{"formula": "Ag9Cu", "sg": "P4/m", "xc": "EAM (force field)", "lowest optical phonon frequency at Γ (imaginary shown as negative) [cm-1]": 78.26}
{"formula": "vanadium", "sg": "Fd-3m, #227", "case": "(111)-oriented surface, 9.9 Å film", "xc": "AM05", "WF [eV]": 4.0, "measured": "V (Im-3m): work function 4.3 eV (bulk)"}
{"formula": "BeAg2SiSe4", "sg": "I-4, #82", "xc": "HSE06", "remark": "doubtful", "direction-averaged hole mass mh (harmonic mean) [mₑ]": 0.469}
{"formula": "Ga3Al5As6Sb2", "sg": "R3m, #160", "xc": "WC", "remark": "doubtful: it includes the strain energy of another functional's geometry", "formation energy per atom [eV atom⁻¹]": -0.3}